Computed values

formula, space group, case, method, remark, result
amorphous indium gallium zinc oxide with an atomic ratio of In:Ga:Zn = 1:3:6, -, "interstitial H (charge 0; as H on metal; nearest metals Zn at 1.7 Å, Zn at 1.7 Å, Ga at 2.8 Å, Zn at 2.8 Å and Zn at 3.1 Å)", HSE, not checked against measurements; a learned potential made the glass; the structure isn't a minimum in HSE06, "formation energy of this charge state above the mean of its two neighbours, positive if never stable, hydride only at -1 2.22 eV"
Mg at a (112̄1)[11̄00] STGB in hcp Ru, -, "substituting for Ru, 1.19 solute atoms per nm²", r2SCAN + Landauer transport, this method missed its lab check on pure metals' clean boundaries; may not be converged, "solute-induced increase in specific grain boundary resistance 0.108 fΩ m²; resistance-area product 0.505 fΩ m²; 1 − T̄ (T̄ = mean electron transmission probability) 44.1 %; area-normalised Landauer conductance, G/A 0.8748 ×10¹⁵ S/m²"
amorphous In-Ga-Zn oxide (In:Ga:Zn = 1:2:1), -, "O atom (bonded to 2 Ga and 1 Zn; 3.63 Å from the defect) at interstitial H (charge -1; as a hydroxyl; nearest metals In at 2.5 Å, Zn at 2.6 Å, In at 2.7 Å, In at 2.7 Å and Zn at 2.8 Å)", HSE06 on r2SCAN geometries, "such values missed their lab check; a learned potential made the glass; it may ionize in a larger cell; metals trap two of the electrons, and in HSE06 such forms are almost never as stable as charge +1; includes a lasting rearrangement of the glass", ¹⁷O NMR quadrupolar coupling parameter C_Q 5.20 MHz
reaction Co(iPr-amd)2* → Co(CH3CH(CH3)NC(CH2)NCH(CH3)CH3)(iPr-amd)* + H* on Si-terminated CoSi2(111) precovered with 4.0 I per nm², -, "1.49 nm² cell, iPr-amd: N,N'-diisopropylacetamidinate", optB88-vdW//rev-vdW-DF2, the same calculation in rev-vdW-DF2 missed its lab check on clean surfaces' barriers, forward activation barrier from the adsorbed reactant 1.69 eV
WC, "P6̄m2, no. 187", "Zn diffusion by exchange with a vacancy, on C's site, paired with a vacancy of C", RPBE on r2SCAN geometries, not checked against measurements; activation energies built on it missed their lab check, "migration energy in the (001) plane 2.78 eV; upper bound on the barrier to 3D long-range migration, E_m 5.42 eV; E_saddle,max (solute hops) − E_min (solute–vacancy pair) 1.10 eV"
transition structure for formation of ReF₅I and AlFI₂ via gas-phase ligand exchange of ReF₆ with AlI₃, -, "doublet path, step 1 of 2", ωB97X-D3(BJ), -, Re–F distance (bond broken in the reaction) 1.97 angstrom; Mayer bond order of the Re–F bond broken in the reaction 0.58; Al–I distance (bond broken in the reaction) 2.48 angstrom; Mayer bond order of the Al–I bond broken in the reaction 1.01; Re-I bond distance (bond that forms during the reaction) 3.63 angstrom; Re-I Mayer bond order (bond formed by the reaction) 0.28
polar orthorhombic (Pca21) HfO2 with Ba on 6.25% of the cation sites and Mo on 6.25% of the cation sites, -, "stress-free, one quasi-random Hf28Ba2Mo2O64 cell, uniform polarization reversal with oxygen crossing the cation planes, through Pbcm", r2SCAN+rVV10, not checked against measurements, "activation barrier for ferroelectric switching 126.5 meV per formula unit; ΔE between final and initial polarization states, E_final − E_initial, with dopants kept on their original sites 5.2 meV per formula unit; spontaneous polarization P_s (half the switched charge along c) 70.1 μC/cm2"
reaction IrCp(CO)* → Ir(Cp)* + CO* on Ir(100), -, -, harmonic transition-state theory on r2SCAN+rVV10//rev-vdW-DF2, "the same calculation in rev-vdW-DF2 missed its lab check on barriers; an adsorbate's ring lies on the surface, and has nearly left its metal; an earlier saddle may be higher", log10 k_fwd (s⁻¹) at 200 °C 8.6; log10 k_fwd (s⁻¹) at 300 °C 9.2; log10 k_fwd (s⁻¹) at 400 °C 9.6
Si(001)-2×1 surface without adsorbates, -, "band of the symmetric stretch of H bonded to Ge and Si (one mode per cell) at the reacting site after the step Ge2H6(g) → Ge2H5* + H* (at neighbouring atoms of two dimers in one row (bare Si and bare Ge)), 2.4 nm² cell", GGA-PBEsol, not checked against measurements; the product may have lower forms, absolute IR intensity A per cell (E-field perpendicular to the surface) 0.0 km/mol
amorphous indium gallium zinc oxide with an atomic ratio of In:Ga:Zn = 3:2:1, -, "O atom (bonded to 2 In and 1 Ga; to 3 In and 1 Ga without the defect; 2.73 Å from the defect) at an O vacancy holding two H (charge 0; as two H on metals; the missing O was bonded to 3 In and 1 Ga; nearest metals In at 2.1 Å, Ga at 2.2 Å, In at 2.4 Å, In at 2.4 Å and Ga at 3.7 Å)", LAK on r2SCAN geometries, such values missed their lab check; a learned potential made the glass, ¹⁷O NMR quadrupolar coupling parameter C_Q 3.88 MHz
Co, "P6₃/mmc, no. 194", "step along the [1̄21̄0] direction, of the type produced by an offcut toward (0001), on the (101̄1)-oriented surface, unreconstructed, terrace ending in a close pair of planes, one layer high, from the vicinal (20-23) surface with terraces 10.0 Å wide, second lowest-energy edge termination in PBEsol, whose least coordinated atom is Co with 7 neighbours", r2SCAN+rVV10 on rescaled PBEsol geometries, such dipoles came out smaller than the few measured ones, step dipole moment per repeat unit (positive when it reduces the work function) 0.082 D
LaF3(0001), -, "ligand transfer F* + Zn(CH3)2 → CH3* + ZnF(CH3), which hands CH3 to a top La atom (originally bonded to 9 F), 1.33 nm² cell", HSE06-D3(BJ)//r2SCAN+rVV10, r2SCAN+rVV10 missed its lab check on barriers; a lower path may exist; the ligand ends on another atom, "maximum energy climb along the path through desorption, from any state to a later one 2.55 eV"
"Si-Si scission of SiH₂(NH₂)-SiH₃ by OH⁻, aqueous phase, Si-rich SiN_x cluster model", -, "3 further explicit waters, etchant at 1 mol/L, associative path", ωB97M-V/SMD//B3LYP-D4, this method missed its lab check, "Gibbs free energy of association of the separated reactants into the reactant complex at 25 °C 28.1 kJ/mol; first transition-state free energy with respect to infinitely separated reactants (silicon–oxygen bond formation and hydrogen transfer, 25 °C) 37.8 kJ/mol; Gibbs free energy at 25 °C of adduct intermediate Int1 referenced to the infinitely separated reactants 15.7 kJ/mol; G_rel of the second TS (Si–Si bond rupture, 25 °C, zero at the isolated reactants) 22.3 kJ/mol; Gibbs free energy change at 25 °C from the separated reactants to the second intermediate, with the bond broken and a new group bonded to the central atom -4.5 kJ/mol; ΔG‡ for H transfer via TS3 measured from the separated reactants at 25 °C 2.5 kJ/mol"
orthorhombic (Pca2_1) Hf₀.₅Zr₀.₅O₂(001) ferroelectric capacitor with N-terminated TiN(111) electrodes at zero bias, -, "8 cation planes thick, ordered alloy, rock-salt TiN strained to fit the film, abrupt single-domain model, polarization counted from cubic fluorite, with 1 O removed for each outermost cation at its top interface, polarized away from the top interface", RPBE on r2SCAN+rVV10 geometries, not checked against measurements; an electrode reconstructed in the reference capacitor, n-type Schottky barrier shift at the top interface with respect to the stoichiometric case -0.40 eV
"diamond(100)-(2×1), with one H on each dimer atom", -, "recoil ejection of H from the surface, kick along the outward normal to the H atom, which has 1 H-C bond to the surface and is outermost, 1.01 nm² cell at 0 K, one trajectory after a recoil of 4.908 eV", r2SCAN molecular dynamics, -, potential energy gained by the system at time 1.88 fs 1.71 eV; potential energy gained by the system at time 4.46 fs 3.51 eV; potential energy gained by the system at time 8.46 fs 4.24 eV; potential energy gained by the system at time 14.17 fs 4.46 eV
surface reaction N₂H₄(ads) + I(ads) → NH₂NH(ads) + HI(ads) on Cu(111), -, -, harmonic transition-state theory on r2SCAN+rVV10//rev-vdW-DF2, "the same calculation in rev-vdW-DF2 missed its lab check on barriers; the path's real top is probably higher; a lower minimum lies just before the saddle; only an estimate, as no saddle converged", log10 of the forward rate constant in site⁻¹ s⁻¹ at 200 °C and unit coverages -5.4; log10 of the forward rate constant in site⁻¹ s⁻¹ at 300 °C and unit coverages -2.2; log10 of the forward rate constant in site⁻¹ s⁻¹ at 400 °C and unit coverages 0.0